Computed values

Crystal & Space group & System & Theory & Remark & Result \\
\hline
Sb4Se3SI4 & Pm & - & SevenNet-0+D3(BJ) (machine-learned potential) & - & heat of formation -0.49 eV/atom \\
gray antimony (Sb) & - & (0001) slab, t_film = 18.4 Å & PBEsol & doubtful: the k-mesh, or the interpolation on it, may be too coarse & electronic DOS in a window of about ±0.2 eV centered on the Fermi energy 0.112 states/eV per atom \\
nickel (Ni) & - & (001) slab, t_film = 3.5 Å & PBE & - & electronic DOS in a window of about ±0.2 eV centered on the Fermi energy 1.748 states/eV per atom; spin polarization around the Fermi energy -78.53 %; largest on-site spin moment 0.726 μ_B \\
trigonal Hf2ZrSe6 & P-3m1, trigonal & I(Se) (site 1 of 3), 1 in every 24 substituted & LDA & doubtful: it includes the strain energy of another functional's geometry & substitution energy E_sub -0.01 eV \\